DFT results

bare Cu(111) versus amorphous HfO2 with 6.7 OH per nm², initial uptake of dimethylbis(methylcyclopentadienyl)hafnium with no inhibitor, precursor at 10 Pa
functional: transition-state theory on optB88-vdW//r2SCAN+rVV10 (no better than guessing on published processes)
remark: r2SCAN+rVV10 missed its lab check on sticking probabilities; first steps on ideal surfaces, not a film's selectivity; one patch of a glass that a learned potential made; the limits are for a further step that takes 1 s or no time; this approach missed its lab check on selectivity; uptake on Cu(111) may be too high; uptake on HfO2 is rough
lower bound on the base-10 logarithm of the uptake rate on Cu(111) relative to HfO₂ at 150 °C: -8.4
lower bound on the base-10 logarithm of the uptake rate on Cu(111) relative to HfO₂ at 250 °C: -6.3
lower bound on the base-10 logarithm of the uptake rate on Cu(111) relative to HfO₂ at 350 °C: -4.9
upper limit of the log10 uptake-rate ratio Cu(111)/HfO₂ at 150 °C: -4.9
upper limit of the log10 uptake-rate ratio Cu(111)/HfO₂ at 250 °C: -3.9
upper limit of the log10 uptake-rate ratio Cu(111)/HfO₂ at 350 °C: -3.1